the gas-phase dissociative ionization e⁻ + Si(SiMe3)Cl2 → SiCl2 + SiMe3⁺ + 2 e⁻ by CCSD(T)//ωB97X-D3(BJ) (remark: not checked against measurements) → thermodynamic energy threshold E_thr at 0 K 8.02 eV
the gas-phase dissociative ionization e⁻ + NMe3 → NMe2 + CH3⁺ + 2 e⁻, parent molecule: trimethylamine by PBE0-D3(BJ)//ωB97X-D3(BJ) → thermodynamic energy threshold E_thr at 0 K 13.15 eV
electron-impact dissociative attachment of WOBr2 gas forming WBr2 and O⁻ by CCSD(T)//ωB97X-D3(BJ) (remark: not checked against measurements; some of this molecule's thresholds have a large triples correction; a ground state's spin is unsure) → thermodynamic energy threshold E_thr at 0 K 6.32 eV
the gas-phase dissociative ionization e⁻ + GaH(OMe) → GaH + OCH3⁺ (rearranged) + 2 e⁻ by r²SCAN-D4//ωB97X-D3(BJ) (remark: not checked against measurements) → thermodynamic energy threshold E_thr at 0 K 9.84 eV
gas-phase dissociative ionization e⁻ + InH3(py) → InH3 + pyridine⁺ + 2 e⁻, py: pyridine by ωB97M-V//ωB97X-D3(BJ) (remark: not checked against measurements) → thermodynamic energy threshold E_thr at 0 K 9.92 eV
ion-pair production in the gas phase (e + TaCl5(AsH3) → TaCl4(AsH3)⁺ + Cl⁻ + e) by PBE0-D3(BJ)//ωB97X-D3(BJ) (remark: not checked against measurements) → thermodynamic energy threshold E_thr at 0 K 6.93 eV
reaction SiClBrI(g) + e⁻ → SiBrI⁺(g) + Cl(g) + 2e⁻ by CCSD(T)//ωB97X-D3(BJ) (remark: not checked against measurements) → thermodynamic energy threshold E_thr at 0 K 11.79 eV
gas-phase dissociative electron attachment e⁻ + GeMe2(SiH3) → GeMe2 + SiH3⁻ by r²SCAN-D4//ωB97X-D3(BJ) (remark: not checked against measurements; a structure keeps a stray imaginary mode) → thermodynamic energy threshold E_thr at 0 K 0.72 eV
the gas-phase dissociative ionization e⁻ + Si(nPr)Cl2 → Si(nPr)Cl + Cl⁺ + 2 e⁻ by CCSD(T)//ωB97X-D3(BJ) (remark: not checked against measurements) → thermodynamic energy threshold E_thr at 0 K 16.24 eV
gas-phase dissociative electron attachment e⁻ + GaCl2(OPh) → GaCl(OPh)⁻ + Cl by ωB97M-V//ωB97X-D3(BJ) (remark: not checked against measurements) → thermodynamic energy threshold E_thr at 0 K 1.04 eV
the gas-phase dissociative ionization e⁻ + W(O)H → WO + H⁺ + 2 e⁻ by r²SCAN-D4//ωB97X-D3(BJ) (remark: not checked against measurements; a ground state's spin is unsure) → thermodynamic energy threshold E_thr at 0 K 16.70 eV
the gas-phase dissociative ionization e⁻ + WOCl4(PMe3) → WOCl4 + PMe3⁺ + 2 e⁻ by PBE0-D3(BJ)//ωB97X-D3(BJ) (remark: not checked against measurements) → thermodynamic energy threshold E_thr at 0 K 8.72 eV